Computed values

| formula | system | theory | remark | net spin on the atom (in its Voronoi cell) [electrons] | net p spin on the atom (in its PAW sphere) [electrons] | net d spin on the atom (in its PAW sphere) [electrons] |
|---|---|---|---|---|---|---|
| m-HfO$_2$ | $\mathrm{Sc_{Hf}}$–$\mathrm{Ti_{Hf}}$ center, charge 0, spin 1/2, about C1 symmetry, nucleus: Hf with 7 O at 2.05 to 2.23 Å, 2.23 Å from the atom with the most spin | HSE06 | a lower, rearranged state exists | -0.013 | -0.001 | -0.012 |